Simulation summary

- pyrochlore Lu2Ti2O7, compare: structure: RPBE against the same structure relaxed again DFT-RPBE total energy minus that of the lower structure reported for this attempt 96 meV/atom
- bixbyite Al2O3, compare: structure: RPBE against the same structure relaxed again DFT-RPBE total energy minus that of the lower structure reported for this attempt 24 meV/atom
- BiSI (P-3m1), compare: structure: RPBE against the same structure relaxed again DFT-RPBE total energy minus that of the lower structure reported for this attempt 15 meV/atom
- pyrochlore-type Sc2Si2O7, compare: structure: RPBE against the same structure relaxed again DFT-RPBE total energy minus that of the lower structure reported for this attempt 134 meV/atom